[rev-vdW-DF2//r2SCAN+rVV10] α-cristobalite SiO2(101) with 4.9 single silanols per nm², reaction O-H* + BCl3 + MeNH2 → O-BCl2* + MeNH2·HCl (first ligand exchange), 1.63 nm² cell (remark: not checked against measurements): energy of co-adsorbing both molecules before reaction, negative if bound = -2.15 eV, E_rxn (non-interacting reactants to non-interacting products) = -1.14 eV, reaction energy from isolated reactants to adsorbed products (before desorption) = -2.45 eV, energy of desorption of the volatile reaction product = 1.31 eV
[rev-vdW-DF2//r2SCAN+rVV10] (0001) surface of β-Si3N4 with 6.0 NH2 nm⁻² and 6.0 NH nm⁻², etch step (*N)SiF3 + HCl(g) + H2O(g) → *NH + H2O(g) + SiClF3(g) (HCl breaking the last Si-N back bond, with H2O as the proton's relay; once the site has reacted with 2 HF; the site also has a dative bond), surface area of 1.50 nm² per cell (remark: not checked against measurements; a proton is already shared or passed in the adsorbed state; the reference surface relaxed to a lower form): total co-adsorption energy of the two molecules in the initial state, negative for binding = -1.59 eV